{"formula": "SnO₂:I (P42/mnm, 1.04% of O sites, [I] = 5.7×10²⁰ cm⁻³)", "case": "neutral dopants in periodic images, cell of undoped host at r2SCAN, Cs, no SOC", "xc": "DFT (r2SCAN)", "remark": "not checked against measurements; another form is close in energy, and other methods may prefer it", "calculated mean energy of the I p level in the gap (above the valence band edge) [eV]": 0.20, "calculated bottom of the I p level in the gap (above the valence band edge) [eV]": 0.18, "calculated top of the I p level in the gap (above the valence band edge) [eV]": 0.22, "filling of the I p level in the gap [%]": 100, "share on I of the I p level in the gap [%]": 34}